formula, case, theory, remark, result
clean tungsten (110) surface, "reaction Mo(NMe2)4 → C8H23MoN4* + H* (by C-H scission; Mo(NMe2)4 = tetrakis(dimethylamido)molybdenum) at a full inhibitor layer of bis(dimethylamino)dimethylsilane (bound by SiMe2(NMe2)2 → SiC4H12N* + C2H6N*; 1.3 per nm²), 1.48 nm² cell, gas at 10 Pa", transition-state theory on r2SCAN+rVV10, not checked against measurements; assumes that the H is carried off; with estimated vibrations, "log10 of the net rate per site in s⁻¹, ignoring competing reactions (150 °C) -17.0; log10 of the net rate per site in s⁻¹, ignoring competing reactions (250 °C) -14.9; log10 of the net rate per site in s⁻¹, ignoring competing reactions (350 °C) -13.5"
clean ruthenium (0001) surface, "reaction [C4H9S]* + MoCl5 → Cl* + [C4H9S]MoCl4 at a full inhibitor layer of butanethiol (bound by BuSH → C4H9S* + ½ H2; 5.7 per nm²), less one molecule per cell,, 1.57 nm² cell, gas at 10 Pa", transition-state theory on r2SCAN+rVV10, "not checked against measurements; from a constrained structure, not a true saddle; the adsorbed precursor is ionized, so this holds only at about one per cell; the separated products may be too high; the top may be a constrained point on the way into the layer; with estimated vibrations", "log10 of the net rate per site in s⁻¹, ignoring competing reactions (250 °C) -7.1; log10 of the net rate per site in s⁻¹, ignoring competing reactions (400 °C) -1.4; log10 of the net rate per site in s⁻¹, ignoring competing reactions (550 °C) 1.5"
"chlorinated m-HfO2(-111) (2.3 terminal Cl/nm², 6.9 bridging Cl/nm²)", "reaction Cl* + BuSH → SBu* + HCl (BuSH = butanethiol), 1.31 nm² cell, gas at 10 Pa", transition-state theory on rev-vdW-DF2//r2SCAN+rVV10, this method missed its lab check on sticking probabilities; includes the strain of a crowded layer, "log10 of the net rate per site in s⁻¹, ignoring competing reactions (150 °C) -16.3; log10 of the net rate per site in s⁻¹, ignoring competing reactions (250 °C) -13.5; log10 of the net rate per site in s⁻¹, ignoring competing reactions (350 °C) -11.6; log10 of the net rate per site in s⁻¹, ignoring competing reactions (450 °C) -10.2"
amorphous Si3N4 with surface densities of 4.3 NH2 and 4.3 NH per nm², "reaction [C11H19O2]* + RuO4 → [C11H19O2]O2RuO2* at a full inhibitor layer of 2,2,6,6-tetramethyl-3,5-heptanedione (enol) (bound by Hthd + NH2* → C11H19O2* + NH3; 1.7 per nm²), less one molecule per cell,, 1.16 nm² cell, gas at 10 Pa", transition-state theory on HSE06-D3(BJ)//r2SCAN+rVV10, "not checked against measurements; its edge-sharing tetrahedra may be unusually reactive; one patch of a glass that a learned potential made; the product can fall back, so it assumes a further step that takes 1 s; the reference layer relaxed to a lower form; the slab has a lower form; with estimated vibrations", "log10 of the net rate per site in s⁻¹, ignoring competing reactions (150 °C) 3.4; log10 of the net rate per site in s⁻¹, ignoring competing reactions (250 °C) 2.8; log10 of the net rate per site in s⁻¹, ignoring competing reactions (350 °C) 2.5"
pristine TiN(100), "reaction [C2H6N]* + Ru(dmbd)(CO)3 → [C2H6N]Ru(dmbd)(CO)2* + CO (Ru(dmbd)(CO)3 = tricarbonyl(2,3-dimethylbutadiene)ruthenium) at a full inhibitor layer of bis(dimethylamino)dimethylsilane (bound by SiMe2(NMe2)2 → SiC4H12N* + C2H6N*; 1.1 per nm²), less one molecule per cell,, 1.78 nm² cell, gas at 10 Pa", transition-state theory on optB88-vdW//r2SCAN+rVV10, "not checked against measurements; a lower path may exist; from a constrained structure, not a true saddle; with estimated vibrations", "log10 of the net rate per site in s⁻¹, ignoring competing reactions (150 °C) -21.6; log10 of the net rate per site in s⁻¹, ignoring competing reactions (250 °C) -16.7; log10 of the net rate per site in s⁻¹, ignoring competing reactions (350 °C) -14.6"
"methylated amorphous SiO2 (a model of SiOCH), with 2.8 Si-CH3 and 1.4 OH per nm², carrying the product of O-H* + Ru(C6H6)(chd) → O-Ru(C6H6)(chd·H)*", "reaction Ru(C6H6)(chd·H)* + H2 → RuH(C6H6)(chd·H)* + H* (with that H on an atom that held the fragment), 1.45 nm² cell, gas at 10 Pa", transition-state theory on HSE06-D3(BJ)//r2SCAN+rVV10, "not checked against measurements; a by-product's leaving isn't counted; a lower path may exist; a product has no bond to the surface, and might desorb; one patch of a glass that a learned potential made; other bonds change too; the product can fall back, so it assumes a further step that takes 1 s; the slab may have a lower form; with estimated vibrations", "log10 of the net rate per site in s⁻¹, ignoring competing reactions (150 °C) -12.2; log10 of the net rate per site in s⁻¹, ignoring competing reactions (250 °C) -9.3; log10 of the net rate per site in s⁻¹, ignoring competing reactions (350 °C) -7.4; log10 of the net rate per site in s⁻¹, ignoring competing reactions (450 °C) -7.3"
H-passivated Si(100)-2×1 with each dimer atom bonded to one H, "reaction Si-H* + HfCpCl3 → Si-Cl* + HfH(C5H5)Cl2 (HfCpCl3 = trichloro(cyclopentadienyl)hafnium), 1.18 nm² cell, gas at 10 Pa", transition-state theory on HSE06-D3(BJ)//r2SCAN+rVV10, r2SCAN+rVV10 missed its lab check on sticking probabilities, "log10 of the net rate per site in s⁻¹, ignoring competing reactions (150 °C) -8.1; log10 of the net rate per site in s⁻¹, ignoring competing reactions (250 °C) -6.8; log10 of the net rate per site in s⁻¹, ignoring competing reactions (350 °C) -6.0; log10 of the net rate per site in s⁻¹, ignoring competing reactions (450 °C) -5.4"
bare Pt(111), "reaction Mo(cht)(CO)3 → Mo(cht)(CO)2* + CO* (Mo(cht)(CO)3 = tricarbonyl(cycloheptatriene)molybdenum), 1.07 nm² cell, gas at 10 Pa", transition-state theory on r2SCAN+rVV10, "this method missed its lab check on sticking probabilities; a lower, reacted state exists; crowded by its periodic images; its electronic state is in doubt; the adsorbed molecule has a nearly broken bond; the product can fall back, so it assumes a further step that takes 1 s", "log10 of the net rate per site in s⁻¹, ignoring competing reactions (150 °C) -0.2; log10 of the net rate per site in s⁻¹, ignoring competing reactions (250 °C) 0.2; log10 of the net rate per site in s⁻¹, ignoring competing reactions (350 °C) 0.4; log10 of the net rate per site in s⁻¹, ignoring competing reactions (450 °C) 0.6"
bare Cu(111), "reaction [C4H9S]* + Hf(NO3)4 → NO3* + [C4H9S]Hf(NO3)3 at a full inhibitor layer of butanethiol (bound by BuSH → C4H9S* + ½ H2; 6.1 per nm²), 1.48 nm² cell, gas at 10 Pa", transition-state theory on r2SCAN+rVV10, "not checked against measurements; a surface atom is drawn up, over an unknown barrier; an inhibitor lifts off the surface, over an unknown barrier; from a constrained structure, not a true saddle; includes a rearrangement of the surface; the final products' energy is unknown; the top may be a constrained point on the way into the layer; with estimated vibrations", "log10 of the net rate per site in s⁻¹, ignoring competing reactions (150 °C) -30.4; log10 of the net rate per site in s⁻¹, ignoring competing reactions (250 °C) -24.8; log10 of the net rate per site in s⁻¹, ignoring competing reactions (350 °C) -20.9"
Si0.5Ge0.5(100)-(2×1) slab with one H adsorbed on each atom of the surface dimers, "reaction Ru(tmm)(CO)3 → Ru(tmm)(CO)2* + CO (Ru(tmm)(CO)3 = tricarbonyl(trimethylenemethane)ruthenium), 1.22 nm² cell, gas at 10 Pa", transition-state theory on optB88-vdW//r2SCAN+rVV10, r2SCAN+rVV10 missed its lab check on sticking probabilities; one random arrangement of the alloy; with estimated vibrations, "log10 of the net rate per site in s⁻¹, ignoring competing reactions (150 °C) -16.0; log10 of the net rate per site in s⁻¹, ignoring competing reactions (250 °C) -13.1; log10 of the net rate per site in s⁻¹, ignoring competing reactions (350 °C) -11.1; log10 of the net rate per site in s⁻¹, ignoring competing reactions (450 °C) -9.6"
amorphous WO3 with 4.1 OH per nm² (a model of tungsten's native oxide), "reaction Ru(EtCp)2 → C14H17Ru* + H* (by C-H scission; Ru(EtCp)2 = bis(ethylcyclopentadienyl)ruthenium), 1.46 nm² cell, gas at 10 Pa", transition-state theory on HSE06-D3(BJ)//r2SCAN+rVV10, "r2SCAN+rVV10 missed its lab check on sticking probabilities; a by-product's leaving isn't counted; a higher saddle may lie on the way; an unconfirmed saddle; an upper limit; its electronic state is in doubt; one patch of a glass that a learned potential made; the product can fall back, so it assumes a further step that takes 1 s; with estimated vibrations", "log10 of the net rate per site in s⁻¹, ignoring competing reactions (150 °C) -16.4; log10 of the net rate per site in s⁻¹, ignoring competing reactions (250 °C) -15.8; log10 of the net rate per site in s⁻¹, ignoring competing reactions (350 °C) -15.6; log10 of the net rate per site in s⁻¹, ignoring competing reactions (450 °C) -15.4"
bare Mo(110), "reaction [C4H9S]* + Mo(NtBu)2(NMe2)2 → NMe2* + [C4H9S]Mo(NtBu)2(NMe2) (Mo(NtBu)2(NMe2)2 = bis(tert-butylimido)bis(dimethylamido)molybdenum) at a full inhibitor layer of butanethiol (bound by BuSH → C4H9S* + ½ H2; 5.9 per nm²), less one molecule per cell,, 1.54 nm² cell, gas at 10 Pa", transition-state theory on optB88-vdW//r2SCAN+rVV10, "not checked against measurements; an inhibitor lifts off the surface, over an unknown barrier; from a constrained structure, not a true saddle; its electronic state is in doubt; the final products' energy is unknown; with estimated vibrations", "log10 of the net rate per site in s⁻¹, ignoring competing reactions (150 °C) -65.7; log10 of the net rate per site in s⁻¹, ignoring competing reactions (250 °C) -54.3; log10 of the net rate per site in s⁻¹, ignoring competing reactions (350 °C) -46.6"
"amorphous Si2N2O functionalized with NH2 at 1.7/nm², OH at 3.4/nm² and NH at 3.4/nm²", "reaction N-H* + AsH3 → N-AsH2* + H2, 1.18 nm² cell, gas at 10 Pa", transition-state theory on rev-vdW-DF2//r2SCAN+rVV10, this method missed its lab check on sticking probabilities; its edge-sharing tetrahedra may be unusually reactive; one patch of a glass that a learned potential made; the slab has a lower form; with estimated vibrations, "log10 of the net rate per site in s⁻¹, ignoring competing reactions (150 °C) -21.4; log10 of the net rate per site in s⁻¹, ignoring competing reactions (250 °C) -17.1; log10 of the net rate per site in s⁻¹, ignoring competing reactions (350 °C) -14.2; log10 of the net rate per site in s⁻¹, ignoring competing reactions (450 °C) -12.1"
clean Ge(100)-p(2×2) with buckled dimers, "reaction SiH3Cl → SiH3* + Cl*, 1.28 nm² cell, gas at 10 Pa", transition-state theory on optB88-vdW//r2SCAN+rVV10, "r2SCAN+rVV10 missed its lab check on sticking probabilities; a by-product's leaving isn't counted; a lower path may exist; the product can fall back, so it assumes a further step that takes 1 s", "log10 of the net rate per site in s⁻¹, ignoring competing reactions (150 °C) 0.9; log10 of the net rate per site in s⁻¹, ignoring competing reactions (250 °C) -0.6; log10 of the net rate per site in s⁻¹, ignoring competing reactions (350 °C) -2.2; log10 of the net rate per site in s⁻¹, ignoring competing reactions (450 °C) -3.4"
amorphous Ta2O5 with 4.7×10¹⁴ OH/cm², "reaction MoF6 → MoF5* + F* (with one of the surface's O pulled off it and onto the Mo in the product's settled form), 1.27 nm² cell, gas at 10 Pa", transition-state theory on ωB97M-V//r2SCAN+rVV10, "r2SCAN+rVV10 missed its lab check on sticking probabilities; includes a surface proton's move; one patch of a glass that a learned potential made; the product can fall back, so it assumes a further step that takes 1 s; the slab has a lower form; with estimated vibrations", "log10 of the net rate per site in s⁻¹, ignoring competing reactions (150 °C) 4.2; log10 of the net rate per site in s⁻¹, ignoring competing reactions (250 °C) 4.2; log10 of the net rate per site in s⁻¹, ignoring competing reactions (350 °C) 2.3; log10 of the net rate per site in s⁻¹, ignoring competing reactions (450 °C) 0.1"
amorphous Al2O3 with 7.2 OH per nm², "reaction C2H5O* + H* → EtOH at a full inhibitor layer of ethanol (bound by EtOH + OH* → C2H5O* + H2O; 5.4 per nm²), 1.11 nm² cell", transition-state theory on rev-vdW-DF2//r2SCAN+rVV10, r2SCAN+rVV10 missed its lab check on layers' densities and losses; one patch of a glass that a learned potential made; the loss may only thin the layer; the slab has a lower form, "log10 of the net rate per site in s⁻¹, ignoring competing reactions (150 °C) 9.2; log10 of the net rate per site in s⁻¹, ignoring competing reactions (250 °C) 10.6; log10 of the net rate per site in s⁻¹, ignoring competing reactions (350 °C) 11.3; log10 of the net rate per site in s⁻¹, ignoring competing reactions (450 °C) 11.6"
"hydroxylated m-ZrO2(-111), bridging OH coverage 4.5 nm⁻²", "reaction [C4H10O3P]H* + Hf(NMe2)4 → [C4H10O3P]Hf(NMe2)3* + HNMe2 (Hf(NMe2)4 = tetrakis(dimethylamido)hafnium) at a full inhibitor layer of butylphosphonic acid (bound by BuPO3H2 + OH* → PC4H10O3* + H2O; 4.5 per nm²), less one molecule per cell,, 1.33 nm² cell, gas at 10 Pa", transition-state theory on optB88-vdW//r2SCAN+rVV10, "not checked against measurements; a chelated product may be lower; from a constrained structure, not a true saddle; the reference layer relaxed to a lower form; the top may be a constrained point on the way into the layer; with estimated vibrations", "log10 of the net rate per site in s⁻¹, ignoring competing reactions (150 °C) 3.4; log10 of the net rate per site in s⁻¹, ignoring competing reactions (250 °C) 1.3; log10 of the net rate per site in s⁻¹, ignoring competing reactions (350 °C) -0.2"
amorphous InGaZnO4 with 6.9×10¹⁴ OH/cm², "reaction O-H* + Hf(NMe2)4 → O-Hf(NMe2)3* + HNMe2 (Hf(NMe2)4 = tetrakis(dimethylamido)hafnium) at a full inhibitor layer of aniline (bound by aniline + OH* → C6H6N* + H2O; 4.3 per nm²), 1.16 nm² cell, gas at 10 Pa", transition-state theory on rev-vdW-DF2//r2SCAN+rVV10, "not checked against measurements; a higher saddle may lie on the way; may be too low, as electrons probably enter the slab's coarsely sampled conduction band; one patch of a glass that a learned potential made; the slab has a lower form; with estimated vibrations", "log10 of the net rate per site in s⁻¹, ignoring competing reactions (150 °C) -42.7; log10 of the net rate per site in s⁻¹, ignoring competing reactions (250 °C) -35.7; log10 of the net rate per site in s⁻¹, ignoring competing reactions (350 °C) -30.8"
amorphous TiO2 with 4.1 OH per nm², "reaction Mo(NtBu)2(NMe2)2 → Mo(NtBu)2(NMe2)* + NMe2* (Mo(NtBu)2(NMe2)2 = bis(tert-butylimido)bis(dimethylamido)molybdenum), 1.46 nm² cell, gas at 10 Pa", transition-state theory on rev-vdW-DF2//r2SCAN+rVV10, "this method missed its lab check on sticking probabilities; a higher saddle may lie on the way; a lower path may exist; one patch of a glass that a learned potential made; the product can fall back, so it assumes a further step that takes 1 s; the saddle covers only part of the step; the saddle may be that of another motion; with estimated vibrations", "log10 of the net rate per site in s⁻¹, ignoring competing reactions (150 °C) -7.5; log10 of the net rate per site in s⁻¹, ignoring competing reactions (250 °C) -9.7; log10 of the net rate per site in s⁻¹, ignoring competing reactions (350 °C) -11.3; log10 of the net rate per site in s⁻¹, ignoring competing reactions (450 °C) -12.4"